DFT results

Formula  Space group  Case  Functional  Remark  Substitution energy [eV]
Zr6PtPd  Pm-3  Hf substituting for Zr, 1 in 24  OFR2  doubtful: it includes the strain energy of another functional's geometry  0.0
Cd₆S₅Se  P4̄m2, #115  Zn_Cd defect (site 1 of 3), 1 in every 12 substituted  HSE06  doubtful: it includes the strain energy of another functional's geometry  -0.3
platinum silver selenide (Pt₂AgSe₄)  P2/m, #10  Br_Se defect (next to 1 Ag and 3 Pt), 1 in every 16 substituted  mBEEF  doubtful: it includes the strain energy of another functional's geometry  1.1
intermetallic Sc₂AuAg₃  P4mm, #99  Mg_Sc defect (next to 9 Ag and 1 Au), 1 in every 8 substituted  r2SCAN  -  0.7